crystal; symmetry; method; result
monoclinic thallium silver cerium chloride (Tl2AgCeCl6); No. 14; r²SCAN+U; "theoretical smallest valence-to-conduction band separation at the same k-point 2.11 eV; theoretical electronic band gap Eg with SOC included 2.06 eV"
trigonal strontium iridium hydride (Sr3Ir2H12); No. 164; DFT-HSE06; "theoretical smallest valence-to-conduction band separation at the same k-point 4.88 eV; theoretical electronic band gap Eg with SOC included 4.54 eV; theoretical minimum direct band gap with spin-orbit coupling 4.59 eV"
orthorhombic rubidium lithium neptunium sulfide (RbLiNp2S4); No. 63; DFT-r2SCAN; theoretical smallest valence-to-conduction band separation at the same k-point 0.46 eV
monoclinic KNbO5Si; No. 15; DFT-HSE06; "theoretical smallest valence-to-conduction band separation at the same k-point 4.36 eV; theoretical electronic band gap Eg with SOC included 4.28 eV"
monoclinic As3CsO8; No. 15; DFT-HSE06; "theoretical smallest valence-to-conduction band separation at the same k-point 4.60 eV; theoretical electronic band gap Eg with SOC included 4.61 eV"
orthorhombic scandium(III) telluride (Sc2Te3); No. 70; DFT-HSE06; "theoretical smallest valence-to-conduction band separation at the same k-point 0.60 eV; theoretical electronic band gap Eg with SOC included 0.25 eV; theoretical minimum direct band gap with spin-orbit coupling 0.25 eV"
monoclinic sodium silver magnesium fluoride (Na2AgMgF6); No. 14; DFT-HSE06; theoretical smallest valence-to-conduction band separation at the same k-point 3.15 eV
TlClO3; R3m; DFT-HSE06; "theoretical smallest valence-to-conduction band separation at the same k-point 5.66 eV; theoretical electronic band gap Eg with SOC included 5.41 eV; theoretical minimum direct band gap with spin-orbit coupling 5.41 eV"
orthorhombic potassium sodium tin chloride (K2NaSnCl5); No. 36; r²SCAN+rVV10; "theoretical smallest valence-to-conduction band separation at the same k-point 2.71 eV; theoretical electronic band gap Eg with SOC included 2.69 eV"
orthorhombic cesium tungsten hydride (Cs3WH7); No. 42; DFT-HSE06; theoretical smallest valence-to-conduction band separation at the same k-point 2.61 eV
Cs2OsBr5Cl; I4mm; DFT-HSE06; theoretical smallest valence-to-conduction band separation at the same k-point 1.48 eV
Ra4CaS5; R-3m; DFT-HSE06; "theoretical smallest valence-to-conduction band separation at the same k-point 3.34 eV; theoretical electronic band gap Eg with SOC included 3.11 eV; theoretical minimum direct band gap with spin-orbit coupling 3.16 eV"
Sr2Zn2Sb2O; P63/mmc; GW (G0W0@r²SCAN); "theoretical smallest valence-to-conduction band separation at the same k-point 1.85 eV; renormalisation factor Z at the valence-band maximum 0.78; Z_CBM 0.79; theoretical electronic band gap Eg with SOC included 1.14 eV; theoretical minimum direct band gap with spin-orbit coupling 1.65 eV"
orthorhombic potassium lead chloride (KPbCl3); No. 63; DFT-HSE06; "theoretical smallest valence-to-conduction band separation at the same k-point 4.33 eV; theoretical electronic band gap Eg with SOC included 3.48 eV; theoretical minimum direct band gap with spin-orbit coupling 3.60 eV"
monoclinic C7H6ClNO3S; No. 14; DFT-HSE06; "theoretical smallest valence-to-conduction band separation at the same k-point 2.93 eV; theoretical electronic band gap Eg with SOC included 2.93 eV"
monoclinic Ba3Sb4Se9; No. 14; r²SCAN+rVV10; "theoretical smallest valence-to-conduction band separation at the same k-point 1.15 eV; theoretical electronic band gap Eg with SOC included 1.08 eV"
rhombohedral francium oxide (Fr2O); No. 166; DFT-HSE06; "theoretical smallest valence-to-conduction band separation at the same k-point 2.30 eV; theoretical electronic band gap Eg with SOC included 1.59 eV; theoretical minimum direct band gap with spin-orbit coupling 2.23 eV"
hexagonal cesium manganese tribromide (CsMnBr3); No. 194; DFT-HSE06; theoretical smallest valence-to-conduction band separation at the same k-point 4.75 eV
rhombohedral rubidium rhenium fluoride (RbReF6); No. 166; DFT-HSE06; theoretical smallest valence-to-conduction band separation at the same k-point 1.83 eV
orthorhombic cesium lutetium manganese oxide (CsLuMnO3); No. 63; DFT-HSE06; theoretical smallest valence-to-conduction band separation at the same k-point 3.24 eV
orthorhombic actinium cobalt chloride (Ac4CoCl5); No. 71; DFT-HSE06; theoretical smallest valence-to-conduction band separation at the same k-point 0.51 eV
trigonal cesium rubidium neptunium chloride (CsRbNpCl6); No. 163; DFT-HSE06; theoretical smallest valence-to-conduction band separation at the same k-point 3.61 eV
trigonal CrO6SeY; No. 163; DFT-HSE06; theoretical smallest valence-to-conduction band separation at the same k-point 3.91 eV
triclinic C4H6ClLiO6; No. 2; DFT-HSE06; "theoretical smallest valence-to-conduction band separation at the same k-point 7.10 eV; theoretical electronic band gap Eg with SOC included 7.08 eV"